DFT results

| Crystal | System | Method | Remark | Equilibrium charge state for E_F = E_VBM of a-InGaZnO4 [e] |
|---|---|---|---|---|
| an O vacancy with added S near the interface of amorphous SiO2 on amorphous InGaZnO4 (model 2) | 1.3 Å into the amorphous InGaZnO4 from interface 2 | TASK | one site in one model; shallow levels aren't counted; the passivant doesn't stay bonded at the defect; includes a wider rearrangement of the stack; a more oxidized form may be more stable; its depth differs with its charge | 6 |